DFT results

| formula | case | theory | remark | segregation energy from the fifth atomic layer to the top atomic layer (negative if favourable) [eV] | segregation energy from the fifth atomic layer to the third atomic layer (negative if favourable) [eV] |
|---|---|---|---|---|---|
| clean GaAs (111)A substrate with the (2×2) surface structure | neutral Be atom on Ga's site, slab model with a 1.66 nm² lateral cell | r²SCAN+rVV10 | this method missed its lab check; a carrier lies partly on the slab's underside | 0.12 | -0.02 |